Calculated properties

Compound & Symmetry & Case & Functional & Remark & Result \\
\hline
the reaction Al(CH3)3* → Al(CH3)2* + CH3* on Al/Ni-terminated NiAl(110) precovered with 2.1 PF3 per nm² & - & 0.94 nm² cell & rev-vdW-DF2 & - & Al–C distance in the transition state, breaking bond 2.64 Å; abs(ν_imag) at the TS, rigid slab 78 cm-1; Q_ads^TS (Bader, net) 0.20 e; ΔZPE‡ (forward) 0.00 eV \\
Sr/Si co-substituted AlN in the layered hexagonal phase, kept flat, with cation-site fractions of 12.5% and 12.5%, respectively & - & zero stress, one Al36Sr6Si6N48 special quasirandom structure (SQS) & LDA & the same calculation in HSE06 missed its lab check & theoretical VBM–CBM gap (counting any defect levels) 2.0 eV \\
non-crystalline Zr2Al2O7 & - & reaction Zr-O + NH3 → Zr-NH2 + H-O of one molecule with one Zr-O bond, one 2.03 Å Zr–O bond picked for a low transition state and a low product, attacked Zr bonded to 7 O, leaving O bonded to 1 Al and 2 Zr at 104° and 129° to the bond & transition-state theory on r2SCAN+rVV10 & not checked against measurements; a learned potential made the glass; other bonds change too; includes the molecule's move from another atom, where it may react more easily; the attacked bond doesn't fully break; no tunnelling or back reaction & log10(A/s⁻¹) at 25 °C (ZPE term included in A) 14.9; log10(A/s⁻¹) at 400 °C (ZPE term included in A) 13.9; log10(A/s⁻¹) at 900 °C (ZPE term included in A) 13.7 \\
reaction Ru(dmpd)2* → Ru(CH3C(CH)CHC(CH2)CH3)(dmpd)* + H* on Ru(0001) precovered with 0.6 dmpd per nm² & - & 1.59 nm² cell, dmpd: 2,4-dimethylpentadienyl & r2SCAN+rVV10//rev-vdW-DF2 & the same calculation in rev-vdW-DF2 missed its lab check on clean surfaces' barriers; any barrier to entering the layer is left out & Ea,app (from the gas-phase reactant) -1.50 eV \\
gaseous InH2(OSiMe3) & - & name: dihydrido(trimethylsiloxo)indium & binary-encounter-Bethe (BEB) theory on G0W0 levels//ωB97X-D3(BJ) & not checked against measurements & σ_ion (total, electron impact, 12 eV) 0.596 Å²; σ_ion (total, electron impact, 15 eV) 2.75 Å²; σ_ion (total, electron impact, 20 eV) 7.40 Å²; σ_ion (total, electron impact, 30 eV) 13.7 Å²; σ_ion (total, electron impact, 50 eV) 18.9 Å²; σ_ion (total, electron impact, 70 eV) 19.9 Å² \\
HfSi2 & Cmcm & free-standing 0.82 nm diameter [001] nanowire, 12 atoms per repeat, as Hf4Si8, 300 K, current along the wire & r2SCAN & not checked against measurements; magnetic here, unlike the bulk, perhaps spuriously; functionals differ widely on its moments; another spin state competes & ballistic conductance at -0.2 eV relative to the Fermi level 2.11 G₀; ballistic conductance at -0.1 eV relative to the Fermi level 3.26 G₀; ballistic conductance at +0.1 eV relative to the Fermi level 3.54 G₀; ballistic conductance at +0.2 eV relative to the Fermi level 3.55 G₀ \\
amorphous In-Ga oxide (In:Ga = 3:1) & - & O atom (bonded to 1 In and 2 Ga at 1.90 to 2.08 Å), defect-free, quenched sample 7 & r2SCAN & such values missed their lab check; a learned potential made the glass & nuclear quadrupole coupling constant C_Q of ¹⁷O 5.06 MHz; quadrupolar asymmetry parameter ηQ 0.27 \\
clean (111) surface of iridium & - & band of the antisymmetric deformation of CH3 bonded to C (mixed with the bend of CH bonded to two C and Pt; one mode per cell) at the reacting site after the step Pt(MeCp)Me3 → Pt(MeCp)Me2* + Me*, 1.0 nm² surface cell & PBEsol & not checked against measurements; other bonds also changed, which the equation doesn't show; the product may have lower forms & IR intensity per cell from the dynamic dipole normal to the surface 0.2 km/mol \\
galena (PbS) & - & substitutional Sb impurity at the S site & DD-RSH-CAM & this method missed its lab check & upper limit of the stable charge-state range 0.00 e; lowest thermodynamically stable charge state -1 e \\
CdMg3Te4 & P-43m & substitutional Ta impurity at the Mg site, alloy with ordered site occupancies & r2SCAN+rVV10 with HSE06 band edges & spin-orbit coupling matters here, and is left out; less sure for a partly filled d or f shell; an unsure finite-size correction; the host's gap may be too narrow & trap level Et − Ev (3+/2+) 0.34 eV; trap depth Ec − Et (3+/2+) 2.42 eV \\
SiO2 (amorphous, surface OH: 4.1 nm⁻²) & - & band of the Si-O stretch of OH bonded to Si (mixed with the motion of the slab's own bonds; the higher in wavenumber of 2 such; 4 modes per cell) at the reacting site before the step O-H* + O-MoOCl3* → (O)2MoOCl2* + HCl (earlier: MoOCl4 binds at O-H and loses Cl as HCl), 1.5 nm² surface cell & r2SCAN+rVV10 & one small patch, and a learned potential made the glass & avg. bond length (stretching bonds) 1.601 Å; bond-projected interatomic force constant in Cartesian coordinates 30.9 eV/Å²; share of the assigned vibration in the band 52 % \\
Al3Zr & I4/mmm & free-standing 0.56 nm diameter [110] nanowire, D023 structure, 8 atoms per repeat, as Al6Zr2 & r2SCAN & not checked against measurements; partly reconstructed from the ideal cut; magnetic here, unlike the bulk, perhaps spuriously & energy per atom relative to the bulk crystal at 0 K 1.360 eV per atom; excess energy per unit nominal surface area at 0 K 1.76 J m⁻² \\
a single Zr adatom at a close-packed step of Ni(100) & - & - & r2SCAN+rVV10 & this method missed its lab check on metal adatoms; the adatom is metastable, as it's lower once it enters or rearranges the surface & Ead at the lower side of the step edge (isolated-atom reference, negative = stable) -7.131 eV \\
amorphous In-Zn oxide (In:Zn = 1:2) & - & O atom (bonded to 2 In and 2 Zn; 2.89 Å from the defect) at an O vacancy holding one H (charge -1; as H on metal; the missing O was bonded to 2 In and 2 Zn; nearest metals Zn at 1.9 Å, In at 2.1 Å, In at 2.3 Å, Zn at 2.7 Å and Zn at 3.2 Å) & LAK on r2SCAN geometries & such values missed their lab check; a learned potential made the glass; it may ionize in a larger cell; metals trap two of the electrons, and in HSE06 such forms are almost never as stable as charge +1 & nuclear quadrupole coupling constant C_Q of ¹⁷O -1.24 MHz \\
cleavage of CH2N* into HCN* and H* on the Al/Cu-terminated (101) surface of θ-phase CuAl2 & - & - & RPBE//rev-vdW-DF2 & - & forward barrier Ea,fwd, referenced to the adsorbed reactant 1.04 eV \\
adsorbate-free hexagonal La2O3(0001) & - & etch step *OH + *OH → *O + H2O(g) (H2O forming from OH and a neighbouring OH; once the site has reacted with 2 HF), cell area 1.20 nm² & r2SCAN+rVV10 & other bonds change too & slab HOMO energy vs. vacuum after reaction, with any gas-phase product removed -5.74 eV; lowest unoccupied eigenvalue of the reacted slab, referenced to the vacuum level, with no gas-phase products present -1.40 eV; change in outward dipole moment per cell after the reaction step and removal of any gaseous product, relative to the surface before the step -0.06 e Å \\